[r2SCAN] Li16Cu5Ge5Te3 (0001) surface (R3m): E_surf = 0.26 J/m^2
[r2SCAN] Ge4O7F (Imm2): transparency bandwidth above the lowest plasmon energy = 3.93 eV, width of the energy window where the principal components of Re ε differ in sign = 0.00 eV, C* = 14, perceptual lightness L* = 19, a* = 8, CIELAB yellow-blue coordinate b* = -12
[HSE06] WMoO2S2 (Pmc21): theoretical band gap = 1.58 eV
[HSE06] NaTaO2 (P-6m2): theoretical minimum direct band gap = 1.99 eV, theoretical E_g (with SOC) = 1.92 eV